strontium aluminum fluoride (SrAlF6) [Fm-3m]
functional: WC
density of states within about 0.2 eV of the Fermi level: 1.651 states/eV per atom